Computed values

At the r²SCAN level, Ag2MgY8 [C2/m, no. 12] shows a nearest neighbours (Y–Ag) of 2.83 Å and a nearest neighbours (Y–Mg) of 3.17 Å.
At the r²SCAN level, B6Fe3Y4 [C2/m, no. 12] shows an electrons per atom (filled shells, Y 4d) of 2.2, a band centre from the Fermi level (filled shells, Y 4d) of -2.27 eV, an electrons per atom (filled shells, Fe 3d) of 6.7, a band centre from the Fermi level (filled shells, Fe 3d) of -2.36 eV, an electrons per atom (filled shells, B 2p) of 2.5 and a band centre from the Fermi level (filled shells, B 2p) of -4.51 eV.
At the r²SCAN level, IrNi5 [C2/m, no. 12] shows a shear modulus of 106 GPa, a Young's modulus of 276 GPa, a Poisson ratio of 0.31, a density of 11.9 g/cm³, a hydrostatic bulk modulus of 236 GPa and a universal anisotropy index of 0.67.
According to r²SCAN, NSnZr3 [Cmcm, no. 63] has a mean Bader basin volume (Zr) of 16.4 Å³, a mean Bader basin volume (Sn) of 30.0 Å³ and a mean Bader basin volume (N) of 12.8 Å³.